First-principles data

Q: What does DFT (r2SCAN) give for cubic VW [Pm$\bar{3}$m] (superlattice with a 1 + 1 repeat)?
A: The electron-phonon interaction constant lambda is 0.579 and the mean free path of electrons at 300 K is 8.546 nm.

Q: What does PET-OMat-S (machine-learned potential) give for tetragonal Y$_{3}$Ru$_{2}$Zn [P4/mmm]?
A: The lowest optical phonon frequency at Γ (imaginary shown as negative) is 62.78 cm⁻¹.

Q: What does DFT (r2SCAN) give for BeAg2TiO4 [I-42m] (remark: doubtful)?
A: The orientationally averaged effective hole mass (harmonic average) is 2.216 m_0.

Task: estimate the DFT-PBEsol result for monoclinic Ga$_{2}$Se$_{2}$S [Cm].
Answer: shear modulus (VRH average) 14.62 GPa, Young's modulus (Voigt–Reuss–Hill average) 35.90 GPa, highest zone-center phonon frequency of the computed cell 362.7 cm⁻¹, formation energy referenced to the Cm phases of Ga$_{2}$S$_{3}$ and Ga$_{2}$Se$_{3}$ 6.754 meV/atom, Poisson's ratio (Voigt–Reuss–Hill average) 0.227 and polycrystalline longitudinal sound velocity 3.112 km s⁻¹

Q: What does DFT (r2SCAN) give for rhombohedral MgWCl$_{6}$ [R$\bar{3}$]?
A: The ΔE$_{f}$ is -1.28 eV/atom.

Task: estimate the MN12-SX result for orthorhombic ordered Ge$_{0.5}$Si$_{0.5}$O$_{2}$ [Cmmm].
Answer: calculated band gap 5.21 eV

Q: What does DFT (LDA) give for trigonal PdCu$_{2}$ [P$\bar{3}$m1] (remark: without LO-TO splitting)?
A: The top zone-centre optical mode is 269 cm⁻¹.

Q: What does HISS give for orthorhombic Cu$_{2}$CdHfSe$_{2}$Te$_{2}$ [Fmm2] (+0.5% equibiaxial strain in (001))?
A: The calculated direct gap E$_{g}$,dir is 2.057 eV.

Q: What does HSE06+BSE give for rhombohedral boron nitride (2 GPa)?
A: The binding energy E$_{bind}$ of the lowest momentum-direct exciton is 0.776 eV, the excitation energy of the lowest-lying bright excitonic state is 5.258 eV and the refractive index n at 589 nm with electron-hole interaction is 2.224.
As measured, BN (hexagonal, P63/mmc) at ambient pressure has an exciton binding energy of 130 meV. As measured, BN (zinc blende, F-43m) at ambient pressure has a refractive index of 2.1 (300 K, infrared).

Task: estimate the WC result for tetragonal MgSnHg$_{2}$S$_{4}$ [I$\bar{4}$2m].
Answer: calculated band gap 0.52 eV

Task: estimate the hybrid DFT (HSE06) result for tetragonal Ti$_{2}$TaAl$_{5}$ [I4/mmm].
Answer: density of states within about 0.2 eV of the Fermi energy 0.361 states/eV per atom

Task: estimate the DFT-PBEsol result for tetragonal ordered CdS$_{0.5}$Se$_{0.5}$ [P$\bar{4}$m2].
Answer: lowest optical phonon frequency at Γ (imaginary shown as negative) 37.31 cm⁻¹

Q: What does PET-OMat-S (machine-learned potential) give for Ti5Cr [P4/mmm]?
A: The volume is 16.3 Å^3/atom.

Task: estimate the DFT-PBEsol result for cubic MgTaF$_{6}$ [Fm$\bar{3}$m].
Answer: lowest optical phonon frequency at Γ (imaginary shown as negative) 37.29 cm⁻¹

Task: estimate the r2SCAN+rVV10 result for ilmenite-type calcium metaplumbate.
Answer: ΔE$_{f}$ -2.02 eV/atom

Q: What does DFT (r2SCAN) give for tetragonal ordered MgSe$_{0.4}$Te$_{0.6}$ [I$\bar{4}$m2] (-0.8% axial strain in the [001] direction)?
A: The lowest optical phonon frequency at Γ (imaginary shown as negative) is 42.71 cm⁻¹, the average high-frequency dielectric constant is 4.742, the zero-frequency electronic refractive index (directional average) is 2.178 and the refractive index difference n$_{e}$ − n$_{o}$ is 0.001.

Q: What does DFT (r2SCAN) give for rock-salt SrO [Fm-3m] (+1% uniaxial strain along [110])?
A: The density ρ is 4.957 g/cm3, the mean nearest-neighbour distance is 2.580 Å, the shortest Sr–X distance (X in the first shell) is 2.580 Å, the distance from strontium to the furthest atom in its first coordination sphere is 2.594 Å and the ⟨ε$_{⊥}$⟩ is -0.242 %.
Experiment gives unstrained SrO (rock salt, Fm-3m) a density of 5.009 g/cm³ (298 K, X-ray density).

Task: estimate the DFT (r2SCAN) result for SrCaZrPbO6 [R3].
Answer: bulk elastic modulus 138 GPa

Q: What does MACE-MPA-0 (machine-learned potential) give for tetragonal ScTiPd$_{4}$Al$_{2}$ [P4/mmm]?
A: The single-crystal elastic constant C44 is 58.89 GPa, the Poisson's ratio (Voigt–Reuss–Hill average) is 0.418, the polycrystalline longitudinal sound velocity is 4.617 km s⁻¹, the shear sound speed (polycrystalline) is 1.736 km s⁻¹ and the Debye temperature from elastic constants is 233.5 K.

Task: estimate the DFT-PBEsol result for triclinic ZnTlAlSe$_{2}$STe [P1].
Answer: bulk elastic modulus 36 GPa

Task: estimate the SevenNet-0 (machine-learned potential) result for monoclinic In$_{4}$P$_{3}$N [Cm] (remark: without LO-TO splitting).
Answer: top zone-centre optical mode 401 cm⁻¹

Task: estimate the DD-r2SCANH result for monoclinic Ca$_{5}$B$_{3}$O$_{9}$F [Cm] (+1.5% strain along the [010] axis, no transverse cell relaxation).
Answer: calculated direct gap E$_{g}$,dir 8.017 eV

Q: What does hybrid DFT (HSE06) give for B2S3 [Cmc21]?
A: The calculated direct gap E$_{g}$,dir is 3.041 eV.

Q: What does DFT (r2SCAN) give for PbSi4O9 [C2]?
A: The calculated band gap is 3.81 eV.

Task: estimate the r2SCAN+rVV10+SOC result for tetragonal Hg$_{2}$GeSiBi$_{4}$ [I$\bar{4}$].
Answer: volume 34.1 Å^3/atom

Q: What does DFT-PBEsol give for tetragonal ZnIn$_{2}$ZrN$_{4}$ [I$\bar{4}$]?
A: The bulk elastic modulus is 144 GPa.

Q: What does DFT-PBEsol give for tetragonal Nb$_{8}$V [I4/mmm] (remark: without LO-TO splitting)?
A: The top zone-centre optical mode is 203 cm⁻¹.

Task: estimate the r2SCAN0 result for InTaF6 [Fm-3m].
Answer: calculated direct gap E$_{g}$,dir 5.694 eV

Task: estimate the rVV10 result for monoclinic Y$_{2}$H$_{2}$Se$_{3}$S [Pm].
Answer: calculated band gap 1.58 eV

Q: What does DFT-PBEsol give for hexagonal Zr$_{3}$CuAl$_{3}$Ge$_{2}$ [P$\bar{6}$2m]?
A: The single-crystal elastic constant C44 is 101.9 GPa, the Poisson's ratio (Voigt–Reuss–Hill average) is 0.260, the polycrystalline longitudinal sound velocity is 6.072 km s⁻¹, the shear sound speed (polycrystalline) is 3.458 km s⁻¹ and the Debye temperature from elastic constants is 447.4 K.

Task: estimate the DFT (r2SCAN) result for rhombohedral Ti$_{2}$HfMo$_{2}$ [R$\bar{3}$m].
Answer: (ρλ)_c 8.208 10⁻¹⁶ Ω m²

Task: estimate the LDA (VWN) result for orthorhombic platinum manganese (MnPt) [Pmma].
Answer: density of states within about 0.4 eV of the Fermi energy 0.630 states/eV per atom and max. atomic spin moment m$_{s}$ 3.443 μB
Measurements on MnPt (ordered) find an ordered moment of 4.3 μB (for Mn, neutron diffraction).